Na3AuO3 (P42/mnm): calculated and measured properties

### Lattice constant c
| source | value | notes |
|---|---|---|
| PBEsol | 4.526 Å | calculated |
| measured | 4.506 Å | single crystal, X-ray diffraction |

### Density
| source | value | notes |
|---|---|---|
| r2SCAN | 5.28 g/cm³ | calculated |
| PBEsol | 5.214 g/cm³ | calculated |
| measured | 5.2 g/cm³ | - |

### Lattice constant a
| source | value | notes |
|---|---|---|
| PBEsol | 9.4 Å | calculated |
| measured | 9.465 Å | single crystal, X-ray diffraction |